Crystal	Symmetry	Method	Remark	Largest atomic moment [μB]	Magnetisation [T]	Lead of parallel spins over the best other order [meV per magnetic atom]
Fe5Ga3O12	Cm	r2SCAN+U	the magnetic order is undecided	4.00	0.00	-186
K2SrTc2O5F2	I4/mmm	r²SCAN	-	1.41	0.00	-432